{"formula": "anatase cell of 12 TiO2 units with 4 Mg and 8 Sb occupying Ti positions", "case": "lowest-energy configuration in the search, zero-stress geometry, symmetry Cm", "xc": "r2SCAN+rVV10", "remark": "not checked against measurements", "mean bond length of Sb [Å]": 1.984, "effective coordination number of Sb": 5.9, "mean bond length of Mg [Å]": 2.053, "effective coordination number of Mg": 5.9}